crystal & case & functional & remark & log10 of the rate constant from the adsorbed state in s⁻¹ at 250 °C \\
\hline
a-HfO2 with a surface OH coverage of 6.7 per nm² & reaction O-H* + Y(MeCp)3 → O-Y(MeCp)2* + MeCpH (Y(MeCp)3 = tris(methylcyclopentadienyl)yttrium) at a full inhibitor layer of aniline (bound by aniline + OH* → C6H6N* + H2O; 4.2 per nm²), less one molecule per cell,, 1.19 nm² slab cell, gas phase at 10 Pa & transition-state theory on ωB97M-V//r2SCAN+rVV10 & not checked against measurements; a surface atom is drawn up, over an unknown barrier; an unconfirmed saddle; one patch of a glass that a learned potential made; with estimated vibrations & -12.3 \\
W(110)-(2×1)-O (0.5 ML, threefold hollow sites) & reaction Hf(NMe2)4 → Hf(NMe2)3* + NMe2* (Hf(NMe2)4 = tetrakis(dimethylamido)hafnium) at a full inhibitor layer of butanethiol (bound by BuSH → C4H9S* + ½ H2; 5.3 per nm²), less one molecule per cell,, 1.70 nm² slab cell, gas phase at 10 Pa & transition-state theory on rev-vdW-DF2//r2SCAN+rVV10 & not checked against measurements; from a constrained structure, not a true saddle; the reference layer relaxed to a lower form; with estimated vibrations & -24.2 \\